As measured, SnOS (phase not stated) has a density of 5.31 g/cm³ (experimental, not X-ray). r2SCAN+rVV10 gives SnOS (P-1, No. 2) a theoretical density of 5.27 g cm⁻³, an energy relative to the most stable decomposition products of 72 meV/atom and a cohesive energy (E_coh) of 4.30 eV/atom.
r2SCAN+rVV10 gives TiSnWO7 (R-3m, No. 166) an E_form of -2.2 eV/atom.
In the lab, CuGaSe2 (I-42d) shows an electronic permittivity of 7.3 (chalcopyrite, from refractive index squared). DFT-r2SCAN predicts that chalcopyrite copper gallium selenide has an ε_elec from r2SCAN of 9.45.
r2SCAN+rVV10 gives Cu2Pd3Te4 (P1, No. 1) a magnetic moment per atom of 0.0 Bohr magnetons per atom.
DFT-r2SCAN predicts that Ga4Si (I4_1/a, No. 88) has an E_form of 0.2 eV/atom.
r2SCANh predicts that Rh2WO6 (P-31m, No. 162) has a cell volume per atom of 10 Å^3/atom.
DFT-r2SCAN gives CaSn2Se4F2 (Aea2, No. 41) a magnetic moment per atom of 0.0 Bohr magnetons per atom.
r2SCAN+rVV10 gives ZnGaSi2P4 (P1, No. 1) a cell volume per atom of 19 Å^3/atom.